DFT results

When the oxidative addition reaction RhCl(CO) + SiHCl₃ → RhH(SiCl₃)Cl(CO) in the gas phase is calculated with ωB97X-D3(BJ), the Hirshfeld charge on the Rh in the product is 0.28 e.

We ran PBEsol on HSE06 geometries on a rhenium atom occupying a titanium lattice site (Re_{Ti}) in rutile (TiO₂) (charge 0, spin 3/2, about D2h symmetry, nucleus: Ti with 6 O at 1.92 to 2.00 Å, 2.99 Å from the atom with the most spin, mean of 2 alike) (remark: hardly checked against measurements for such a metal; much of the isotropic part may be the PAW potential's error; the orbital term is left out, and may be large) and found that its isotropic ⁴⁷Ti hyperfine coupling a is -2.52 MHz.